DFT results

At the DFT (r2SCAN) level, PdAu2Zn2 in R-3m (at 1.5 GPa) shows a volume of 15.3 Å³ per atom. At the DFT (r2SCAN) level, AgAl3Y4 in I4/mmm shows a volume of 23.8 Å³ per atom. At the DFT (r2SCAN) level, B7NP6 in R3 shows a formation energy of -0.43 eV per atom. At the hybrid DFT (HSE06) level, NO2SbSr in Ima2 shows a density of 6.532 g/cm³, a mean distance to the nearest neighbour of 2.133 Å, a lattice constant a of 8.203 Å, a lattice constant b of 5.628 Å, a lattice constant c of 5.625 Å and a mean distance from the Sb site to its 6 nearest neighbours of 2.036 Å. According to HISS, GePdSi in P-62m has a computed band gap of 0.00 eV. At the r2SCAN+D3(BJ)-ATM level, Ba3OS3SeSi in R3m (remark: doubtful) shows a hole mass (harmonic mean over directions) of 0.974 m_e. At the r2SCAN-L level, GaSnTi4 in C2/m (remark: doubtful: it includes the strain energy of another functional's geometry) shows a formation energy of -0.32 eV per atom. At the DFT (r2SCAN) level, zinc-blende BeS in F-43m (+2% uniaxial strain along [001], other dimensions held) shows a mean distance to the nearest neighbour of 2.124 Å, a shortest distance from S to its first shell of neighbours of 2.124 Å and a longest distance from S to its first shell of neighbours of 2.124 Å.